Calculated properties

| Compound | Symmetry | Theory | Result |
|---|---|---|---|
| rhombohedral InZn16Y2 | R3m | r2SCAN | 5p orbital population per In atom (occupied states) 3.6; occupied In 5p band center relative to the Fermi level -3.78 eV |
| orthorhombic Cd3Y | Cmcm | r2SCAN | 4d orbital population per Y atom (occupied states) 2.8; occupied Y 4d band center relative to the Fermi level -1.61 eV; 4d orbital population per Cd atom (occupied states) 10; occupied Cd 4d band center relative to the Fermi level -9.10 eV |
| trigonal VGeSi | P3212 | r2SCAN | 3d orbital population per V atom (occupied states) 4.2; occupied V 3d band center relative to the Fermi level -1.97 eV; 4s orbital population per Ge atom (occupied states) 1.3; occupied Ge 4s band center relative to the Fermi level -9.13 eV; 4p orbital population per Ge atom (occupied states) 2.8; occupied Ge 4p band center relative to the Fermi level -4.68 eV |
| TiCrP | Pnma | r2SCAN | 3d orbital population per Ti atom (occupied states) 3.0; occupied Ti 3d band center relative to the Fermi level -2.31 eV; 3d orbital population per Cr atom (occupied states) 5.2; occupied Cr 3d band center relative to the Fermi level -2.47 eV; 3p orbital population per P atom (occupied states) 3.8; occupied P 3p band center relative to the Fermi level -5.01 eV |
| tetragonal Sn3Pt4La2Ge | P-4m2 | r2SCAN | 5s orbital population per Sn atom (occupied states) 1.4; occupied Sn 5s band center relative to the Fermi level -8.04 eV; 5p orbital population per Sn atom (occupied states) 2.7; occupied Sn 5p band center relative to the Fermi level -3.45 eV; 4s orbital population per Ge atom (occupied states) 1.5; occupied Ge 4s band center relative to the Fermi level -8.93 eV |
| La2Pt9Zn | Cmmm | r2SCAN | 5d orbital population per La atom (occupied states) 2.0; occupied La 5d band center relative to the Fermi level -3.31 eV; 4f orbital population per La atom (occupied states) 0.2; occupied La 4f band center relative to the Fermi level -2.19 eV; 5d orbital population per Pt atom (occupied states) 9.0; occupied Pt 5d band center relative to the Fermi level -3.19 eV |
| monoclinic In3Ta4Zr2C3 | C2/c | r2SCAN | 5p orbital population per In atom (occupied states) 2.2; occupied In 5p band center relative to the Fermi level -3.42 eV; 2p orbital population per C atom (occupied states) 3.2; occupied C 2p band center relative to the Fermi level -4.75 eV |
| hexagonal Al4Y3Si2 | P-62m | r2SCAN | 4d orbital population per Y atom (occupied states) 2.3; occupied Y 4d band center relative to the Fermi level -2.56 eV; 3p orbital population per Al atom (occupied states) 2.1; occupied Al 3p band center relative to the Fermi level -3.73 eV; 3p orbital population per Si atom (occupied states) 3.0; occupied Si 3p band center relative to the Fermi level -3.01 eV |
| tetragonal Sn2Ir2Ba | I4/mmm | r2SCAN | 5p orbital population per Ba atom (occupied states) 6.0; occupied Ba 5p band center relative to the Fermi level -13.78 eV; 5d orbital population per Ir atom (occupied states) 8.2; occupied Ir 5d band center relative to the Fermi level -2.67 eV; 5s orbital population per Sn atom (occupied states) 1.5; occupied Sn 5s band center relative to the Fermi level -7.94 eV |
| Ba2InSn3 | Fmmm | r2SCAN | 5s orbital population per Sn atom (occupied states) 1.5; occupied Sn 5s band center relative to the Fermi level -7.46 eV; 5p orbital population per Sn atom (occupied states) 3.2; occupied Sn 5p band center relative to the Fermi level -2.38 eV |
| monoclinic Sc6Sb3TeSe2 | C2/m | r2SCAN | 5s orbital population per Te atom (occupied states) 1.7; occupied Te 5s band center relative to the Fermi level -12.87 eV; 5p orbital population per Te atom (occupied states) 4.7; occupied Te 5p band center relative to the Fermi level -4.44 eV; 4p orbital population per Se atom (occupied states) 4.8; occupied Se 4p band center relative to the Fermi level -5.02 eV |
| InGaSn2 | P4/mmm | r2SCAN | 5s orbital population per In atom (occupied states) 1.4; occupied In 5s band center relative to the Fermi level -4.41 eV; 5p orbital population per In atom (occupied states) 1.7; occupied In 5p band center relative to the Fermi level -4.28 eV; 4s orbital population per Ga atom (occupied states) 1.5; occupied Ga 4s band center relative to the Fermi level -4.80 eV |